Calculated properties

r2SCAN+U run on MnCrF6 [C2/c] (remark: the magnetic order is undecided) finished: net magnetization = 0.00 μ_B/atom
r2SCAN meta-GGA run on orthorhombic IrZn6 [Cmmm] finished: formation enthalpy = -0.19 eV/atom